First-principles data

crystal, symmetry, system, functional, result
Sr2Ru4Si3Ge, "Amm2, #38", -, DFT (r2SCAN), mean distance from Si to its 4 nearest neighbours 2.355 Å
SrAl2Te4, I422, -0.75% biaxial strain in the (001) plane, WC, "energy relative to the unstrained cell 0.679 meV/atom; mean in-plane stress, positive in tension -0.447 GPa"
HfNiCuIn, "F-43m, #216", -, DFT (PBEsol), "elastic constant C44 86.66 GPa; Drude plasma energy (mean over directions) 3.874 eV; resistivity times mean free path, ρλ (mean over directions) 15.82 10⁻¹⁶ Ω m²; Poisson's ratio (Hill average) 0.329; longitudinal speed of sound in a polycrystal 4.507 km/s; transverse speed of sound in a polycrystal 2.276 km/s"
Sr2AuP, "R-3m, #166", -, PET-OMat-S (machine-learned potential), lowest optical phonon at the zone centre (negative if imaginary) 59.66 cm⁻¹; mean lattice thermal conductivity at 300 K 1.134 W/(m K); lattice thermal conductivity across the c axis at 300 K 1.214 W/(m K); lattice thermal conductivity along the c axis at 300 K 0.972 W/(m K); mean lattice thermal conductivity at 300 K with a single isotope of each element 1.134 W/(m K)
MoSi2-type Au2Al, -, -, DFT (LDA), density of states within about 0.2 eV of the Fermi level 0.229 states/eV per atom; mean Fermi velocity 11.82 10⁵ m/s
RaPbTeO6, "P312, #149", -, DFT (PBEsol), mean electron effective mass 0.39 electron masses
ordered Al0.5Ga0.5N, "R3m, #160", +1.6% isotropic strain within the (0001) plane, hybrid DFT (HSE06), computed band gap 3.76 eV
Zr2O, "P-3m1, #164", -, DFT (r2SCAN), density 6.828 g/cm³; mean distance to the nearest neighbour 2.320 Å; lattice constant a 3.275 Å; lattice constant c 5.197 Å; mean distance from the O site to its 6 nearest neighbours 2.320 Å